HSE06+D3 run on CNH6F (R3m) finished: lattice constant a = 4.368 Å, density = 1.154 g/cm³, mean distance to the nearest neighbour = 1.126 Å, shortest distance from F to its first shell of neighbours = 1.594 Å, longest distance from F to its first shell of neighbours = 1.594 Å
r2SCAN run on VMnAl2 (F-43m) finished: theoretical band gap = 0.37 eV